DFT results

Calculations on a surface Zr atom (bonded to 6 O, and to O of the adsorbate; 1.8 Å below the adsorbate-free surface's top heavy atom) beside reacted MeSO3H (split into CH3O3S (on Zr) and H (on O)) on hydroxylated monoclinic ZrO2(-111), with 4.5 bridging OH per nm² (coverage 0.75 per nm²) with HSE06 ΔSCF on r²SCAN+rVV10 geometries (remark: its lab check passed, but had no case like this; other products may be lower; less sure for a transition metal in a compound) yield a Zr 3d5/2 core-level shift with respect to the substrate line of 0.18 eV. Calculations on a Zr atom (in C9H24N3Zr; bonded to 3 N, and to 3 O of the surface) of reacted Zr(NEtMe)4 (split into C9H24N3Zr (on O and Si) and C3H8N (on Si)) on dehydrated a-SiO2 (strained, exposed Si sites, 1.4 free OH nm⁻²) (areal coverage of 0.69 per square nanometer) with HSE06 ΔSCF on r²SCAN+rVV10 geometries (remark: not checked against measurements; one small patch, and a learned potential made the glass; the surface is metastable, as it has a lower form; other products may be lower; less sure for a transition metal in a compound) yield a core-level Zr 3d5/2 binding-energy shift (relative to Zr bonded to 4 N in gaseous Zr(NEtMe)4) of 1.05 eV. With r²SCAN ΔSCF on r²SCAN+rVV10 geometries, we obtain for a Zr atom (in Cl2HOZr; bonded to O and 2 Cl, and to 2 O of the surface) of the adsorbed product of the step O-ZrCl3* + H2O → O-ZrCl2(OH)* + HCl (earlier: ZrCl4 binds at O-H and loses Cl as HCl) on a-InGaZnO4 with OH coverage of 6.9 nm⁻² (areal coverage of 0.86 per square nanometer) (remark: not checked against measurements; one small patch, and a learned potential made the glass; the surface is metastable, as it has a lower form; the product may have lower forms; less sure for a transition metal in a compound) a shift in Zr 3d5/2 core ionisation energy relative to zirconium attached to 4 Cl in ZrCl4 gas of -3.06 eV, an initial-state Zr 3d5/2 chemical shift referenced to Zr bonded to 4 Cl atoms in the free ZrCl4 molecule of -2.12 eV and a final-state contribution to the Zr 3d5/2 core-level shift relative to Zr bonded to 4 Cl in gas-phase ZrCl4 of -0.94 eV.